Simulation summary

gas-phase reaction TaCl4(OAc) → TaCl4 + OAc by PBE0-D3(BJ) => smallest Ta-O interatomic distance to the leaving ligand in the reactant 2.137 Å, longest Ta–O distance to the leaving group in the reactant 2.141 Å, cumulative Wiberg-Mayer bond order of the leaving ligand to the remaining fragment 0.90, sum of Bader atomic charges over the leaving ligand in the reactant -0.61 e, unrelaxed electronic dissociation energy 487 kJ/mol